## Ru(CH3C(O)CHC(CH2)O) adspecies on (0001)-oriented Ru
rev-vdW-DF2 results
net QTAIM charge on the adsorbate: -0.60 e
Δφ on adsorption at 1.02 nm² per adsorbate: -0.76 eV
highest-frequency harmonic mode of the adsorbate: 3066 1/cm